DFT results

Formula & Space group & Theory & Mean atomic volume [Å³/atom] \\
\hline
AlGa2N3 & I-4m2 & DFT (PBEsol) & 11 \\